{"compound": "F at the symmetric Σ17 [001] tilt grain boundary with (530) boundary plane in bcc Mo", "system": "one solute atom per 0.87 nm²", "method": "DFT-PBEsol", "remark": "the same calculation in r2SCAN missed its lab check", "lowest segregation energy, referenced to a substitutional site in bulk Mo (negative values favour segregation) [eV]": -2.21}